Calculated properties

A Zn atom (bonded to 4 O at 2.00 to 2.15 Å) in amorphous oxide of In and Zn in the atomic ratio 1:5 (defect-free quenched configuration #6) was studied in LAK on r2SCAN geometries (remark: such values missed their lab check; a learned potential made the glass), where its quadrupole coupling C_Q of ⁶⁷Zn equals 15.1 MHz. Within LAK on r2SCAN geometries, a Zn atom (bonded to 4 O at 1.94 to 2.14 Å) in amorphous oxide of Ga and Zn in the atomic ratio 1:5 (defect-free quenched configuration #6) (remark: such values missed their lab check; a learned potential made the glass) is found to have a quadrupole coupling C_Q of ⁶⁷Zn of -18.4 MHz. Within HSE06 on r2SCAN geometries, a Zn atom (bonded to 5 O; 3.97 Å from the defect) at interstitial H (charge +1; as a hydroxyl; nearest metals Ga at 2.4 Å, Zn at 2.6 Å, Zn at 2.6 Å, Ga at 2.6 Å and Zn at 2.7 Å) in amorphous Ga-Zn oxide (Ga:Zn = 1:1) (remark: such values missed their lab check; a learned potential made the glass) is found to have a quadrupole coupling C_Q of ⁶⁷Zn of 20.3 MHz.